PET-OMat-S (machine-learned potential) run on InSc4N5 (I4/m) (remark: without LO-TO splitting) finished: maximum zone-center phonon frequency (no LO-TO splitting) = 538 1/cm